* Ni(dmap)2 adsorbed on Ni/Si-terminated NiSi(111) precovered with 2.6 H per nm², 1.54 nm² cell, dmap: 1-dimethylamino-2-propoxide: rev-vdW-DF2 longest C–N bond in the adsorbed species 1.50 Å, intra-adsorbate Ni–N bond length 2.09 Å